{"formula": "OH-terminated α-Al₂O₃(0001) with a bridging-OH coverage of 15.3 per nm²", "case": "reaction (O)2AlMe* + H2O → (O)2Al(OH)* + CH4 (co-reactant's ligand exchange; following O-H* + AlMe3 → O-AlMe2* + CH4 and then O-H* + O-AlMe2* → (O)2AlMe* + CH4; the grafted Al is bonded to two O and one OH of the surface), 1.37 nm² supercell", "xc": "r2SCAN+rVV10", "Al-O bond length of the newly formed bond in the product [Å]": 1.73}